Computed values

HSE06@PBE run on ordered AlP0.5As0.5 (11-20) surface (P3m1), thickness t = 9.9 Å finished: electron affinity (EA) = 3.62 eV